First-principles data

Formula; Case; Method; Number of surviving As vacancies; Number of surviving Ga vacancies; Number of surviving In vacancies; Number of displaced atoms remaining (interstitial, off-site or antisite); Number of replacement atoms (excluding antisites); Final distance of the primary recoil atom from its original lattice site [Å]
InGaAs2; recoiling As atom, CuAu-ordered zinc blende structure, bonded to 2 Ga and 2 In, 144-atom cell at 0 K, kicked along [1 -0.03 0.14], 47° from pointing at a bonded neighbour, on a line that passes 1.8 Å from the Ga atom 4.5 Å ahead, one trajectory after a recoil of 11.9 eV; r2SCAN molecular dynamics; 1; 0.00; 0.00; 2; 0.00; 3.6